With phonons alone in r2SCAN, at 300 K, we obtain for V2CP MAX phase an electron mean free path λ (300 K) of 6.9 nm.

With phonons alone in PBEsol, at 300 K, we obtain for Mg2Ti4C3O3 (P-3m1) an electron mean free path λ (300 K) of 11.6 nm.

Calculations on MgPd2Be (P4/mmm) with phonons alone in PBEsol, at 300 K yield an electron mean free path λ (300 K) of 25.7 nm.

Calculations on Ca2NiRhN2 (Pmmm) with phonons alone in PBEsol, at 300 K yield an electron mean free path λ (300 K) of 20.0 nm.

With phonons alone in PBEsol, at 300 K, we obtain for Mg3N (P63/mmc) an electron mean free path λ (300 K) of 11.9 nm.

Calculations on CrB-type ThRu with phonons alone in PBEsol, at 300 K yield an electron mean free path λ (300 K) of 6.8 nm.

Calculations on ScCuSn (P63mc) with phonons alone in PBEsol, at 300 K yield an electron mean free path λ (300 K) of 27.1 nm.

Calculations on YMgIn (P-62m) with phonons alone in PBEsol, at 300 K yield an electron mean free path λ (300 K) of 21.6 nm.

Calculations on Y2ZnSi3 (P-6m2) with phonons alone in PBEsol, at 300 K yield an electron mean free path λ (300 K) of 21.8 nm.

With phonons alone in PBEsol, at 300 K, we obtain for Pt2In3 (P-3m1) an electron mean free path λ (300 K) of 19.1 nm.

Calculations on Li2BeSi (P63/mmc) with phonons alone in PBEsol, at 300 K yield an electron mean free path λ (300 K) of 23.0 nm.

With phonons alone in PBEsol, at 300 K, we obtain for Tc3N (P-6m2) an electron mean free path λ (300 K) of 6.0 nm.